V5Fe10Ga4Si (I4/m, tetragonal), (112)-oriented surface
functional: DFT-r2SCAN
surface energy: 2.6 J/m2

FeGeS2 (Pnma, orthorhombic)
functional: r2SCAN+rVV10
energy of formation: -0.3 eV/atom

4H-barium manganite (P63/mmc, hexagonal), (11-22)-oriented surface
functional: r2SCAN+U
surface energy: 1.2 J/m2

TiSe5 (Cmcm, orthorhombic)
functional: rev-vdW-DF2
volume: 24 Å³/atom

pseudobrookite-type Ga2TiO5
functional: r2SCANh
computed band gap: 4.4 eV

Sr2RuNbO6 (P63/mmc, hexagonal)
functional: DFT-r2SCAN
volume: 13 Å³/atom

YThCo2Sn2 (P4/nmm, tetragonal)
functional: DFT-r2SCAN
volume: 23 Å³/atom

zirconium molybdate (ZrMo2O8) (C2/c, monoclinic)
functional: DFT-r2SCAN
density: 4.75 g/cm³
energy above competing phases: -9 meV/atom
cohesive energy: 6.14 eV/atom
expt.: density = 4.771 g/cm³ (monoclinic, powder, X-ray density, X-ray diffraction)